## CaBi intermetallic (P63/mmc), +0.8% biaxial strain in the (0001) plane
DFT (r2SCAN) results
strain normal to the (0001) plane: -0.203 %

## AlB4N5 (I-4), +1.5% biaxial strain in the (001) plane
DFT (PBEsol) results
energy relative to the unstrained cell: 5.836 meV/atom
mean in-plane stress, positive in tension: 9.450 GPa

## NiB4 (nickel boride) (R-3m)
DFT (r2SCAN) results
lattice constant a: 2.903 Å
lattice constant c: 14.95 Å
density: 4.653 g/cm³
mean distance to the nearest neighbour: 1.754 Å
shortest distance from B to its first shell of neighbours: 1.676 Å
longest distance from B to its first shell of neighbours: 2.085 Å

## Ta3Sb (tantalum antimonide) (Pm-3m)
HISS results
remark: doubtful
density of states within about 0.2 eV of the Fermi level: 0.167 states/eV per atom
mean Fermi velocity: 4.838 10⁵ m/s

## Li5Cu intermetallic (P4/mmm)
LAK results
calculated band gap: 0.00 eV

## Br2HK (R-3m)
hybrid DFT (HSE06) results
calculated band gap: 5.62 eV

## Mg2NiZn3 intermetallic (R-3m)
DFT (r2SCAN) results
lowest optical phonon at the zone centre (negative if imaginary): 95.88 cm⁻¹

## CsF2 (cesium fluoride) (I4/mmm), +5.4% shear strain between [110] and [001]
hybrid DFT (HSE06) results
density of states within about 0.2 eV of the Fermi level: 0.402 states/eV per atom
mean Fermi velocity: 5.757 10⁵ m/s
energy relative to the unstrained cell: 1.611 meV/atom
shear stress: 0.438 GPa

## YTiBr6 (yttrium titanium bromide) (R3)
PBEsol+SOC results
magnetic moment: 0.12 μB per atom

## LiAgCu intermetallic (Imm2)
DFT (PBEsol) results
formation energy: -0.04 eV per atom

## CsF6Ge2K (Pm)
PBE0-1/3+SOC results
calculated band gap: 6.28 eV

## AlBN2 (P3m1), -0.5% biaxial strain in the (0001) plane
HSEsol results
calculated band gap: 5.39 eV